First-principles data

| formula | space group | theory | remark | result |
|---|---|---|---|---|
| HfZr2SiO8 | Immm | DFT-LDA | - | computed minimum vertical band gap 2.419 eV |
| KAg3ZrSe2S2 | Cmm2 | DFT (PBEsol) | - | volume 26.5 Å³/atom |
| TiRu4In | F-43m | DFT (PBEsol) | without LO-TO splitting | highest-frequency Γ mode without LO–TO splitting 340 cm⁻¹ |
| Li2CdGeTe4 | I-42m | r2SCAN meta-GGA | - | volume 31.2 Å³/atom |